Computed values

Q: What does SevenNet-l3i5 (machine-learned potential) give for trigonal InAuSb₂ [#156] (remark: doubtful: it relaxed to a cell whose proportions differ from the given one's by over 8%)?
A: The elastic constant C11 is 48.13 GPa, the elastic constant C12 is 40.54 GPa, the elastic constant C13 is 35.80 GPa, the elastic constant C33 is 59.92 GPa and the elastic constant C44 is -3.37 GPa.

Q: What does DFT-LDA give for delta-TiH₂ (remark: doubtful: the cell is unstable against strain in DFT)?
A: The elastic constant C11 is 141.4 GPa, the elastic constant C12 is 170.4 GPa and the elastic constant C44 is -4.73 GPa.

Task: estimate the SevenNet-l3i5 (machine-learned potential) result for tetragonal Cd₂PtZn [#123].
Answer: elastic constant C11 95.49 GPa, elastic constant C12 105.6 GPa, elastic constant C13 94.48 GPa, elastic constant C33 167.1 GPa and elastic constant C44 25.84 GPa

Task: estimate the EAM (force field) result for purple plague (Al2Au) [Fm-3m].
Answer: elastic constant C11 48.80 GPa, elastic constant C12 72.59 GPa and elastic constant C44 -35.83 GPa

Q: What does r²SCAN give for cubic TiGe [#216] (remark: doubtful: the cell is unstable against strain in DFT)?
A: The elastic constant C11 is 62.94 GPa, the elastic constant C12 is 68.31 GPa and the elastic constant C44 is -3.33 GPa.

Task: estimate the PET-OMAD-S+D3(BJ) (machine-learned potential) result for MgZn5Se3Te3 [P3m1].
Answer: elastic constant C11 79.68 GPa, elastic constant C12 48.50 GPa, elastic constant C13 33.60 GPa, elastic constant C33 107.4 GPa and elastic constant C44 -42.94 GPa

Task: estimate the MACE-MPA-0 (machine-learned potential) result for tetragonal Ca₂GaSbO₆ [#123] (remark: doubtful: the cell is unstable against strain in DFT).
Answer: elastic constant C11 311.7 GPa, elastic constant C12 89.44 GPa, elastic constant C13 89.72 GPa, elastic constant C33 240.4 GPa and elastic constant C44 -26.45 GPa

Task: estimate the SevenNet-l3i5 (machine-learned potential) result for B2 ZnPd [#221].
Answer: elastic constant C11 124.5 GPa, elastic constant C12 138.1 GPa and elastic constant C44 39.35 GPa